{"compound": "Ba2HfS5Zn", "space_group": "Cmc21", "method": "r²SCAN+rVV10", "mean Bader basin volume (Ba) [Å³]": 25.4, "mean Bader basin volume (Zn) [Å³]": 13.4, "mean Bader basin volume (Hf) [Å³]": 12.6, "mean Bader basin volume (S) [Å³]": 28.9}
{"compound": "Co2Hf2Si3Ti", "space_group": "Cmcm", "method": "r²SCAN", "field gradient Vzz (Hf) [×10²¹ V/m²]": 9.30, "field gradient's asymmetry (Hf)": 0.17, "quadrupole coupling size (Hf) [MHz]": 758, "highest NQR line (Hf) [MHz]": 162, "field gradient Vzz (Ti) [×10²¹ V/m²]": 2.62, "field gradient's asymmetry (Ti)": 0.91}
{"compound": "CoLaO6RuSr", "space_group": "Pc", "method": "r²SCAN+U", "mean electron mass [m_e]": 16.00}
{"compound": "Sc3PdZn3Ge2", "space_group": "P-62m", "method": "r²SCAN", "plasma frequency [eV]": 2.89, "rms Fermi velocity [×10⁵ m/s]": 3.94, "resistivity times mean free path [×10⁻¹⁶ Ω m²]": 25.3, "lowest plasma frequency [eV]": 2.47, "highest plasma frequency [eV]": 3.58, "resistivity times mean free path along best axis [×10⁻¹⁶ Ω m²]": 16.2}
{"compound": "AuHf", "space_group": "P4/nmm", "method": "r²SCAN", "resistivity times mean free path along worst axis [×10⁻¹⁶ Ω m²]": 22.9}
{"compound": "AlHf2Zn2", "space_group": "Cmmm", "method": "r²SCAN", "colour CIELAB (L*)": 77, "colour CIELAB (a*)": 3, "colour CIELAB (b*)": 0.00, "colour CIELAB (C*)": 3}
{"compound": "ScIrZn2", "space_group": "I4/mmm", "method": "r²SCAN", "absorption of a small sphere in water (400 to 700 nm) [μm²/μm³]": 7.3, "absorption of a small sphere in water (700 to 1350 nm) [μm²/μm³]": 8.1}
{"compound": "As4Pt3Sr2Zn", "space_group": "P-4m2", "method": "r²SCAN", "mean Bader basin volume (Sr) [Å³]": 18.0, "mean Bader basin volume (Pt) [Å³]": 23.4, "mean Bader basin volume (Zn) [Å³]": 14.9, "mean Bader basin volume (As) [Å³]": 20.0}
{"compound": "AgBaGa2Si", "space_group": "Imm2", "method": "r²SCAN", "unscreened plasma energy of free electrons [eV]": 4.09, "least unscreened plasma energy over polarisations [eV]": 3.34, "lowest plasmon [eV]": 12.19, "sunlight absorbed by an opaque piece [%]": 44, "daylight through a 10 nm film [%]": 19, "width of hyperbolic range [eV]": 0.00}
{"compound": "Sr2HfSe4", "space_group": "Pbam", "method": "r²SCAN+rVV10 shifted to the HSE06 gap", "theoretical onset above band gap [eV]": 0.44, "onset of direct absorption at 10 per μm [eV]": 3.27, "direct absorption at 589 nm [per μm]": 0.075, "efficiency of an ideal solar cell 0.5 μm thick by direct absorption [%]": 13.7}
{"compound": "Ag2CoH9Rb3", "space_group": "R-3m", "method": "r²SCAN", "sunlight absorbed by an opaque piece [%]": 83, "daylight through a 10 nm film [%]": 83, "width of hyperbolic range [eV]": 0.00, "mean interband ε2 from 800 to 2500 nm": 4.7}
{"compound": "C13H14AgClN2O4S2", "space_group": "P-1", "method": "r²SCAN+rVV10", "distance to the next valence band [eV]": 0.05}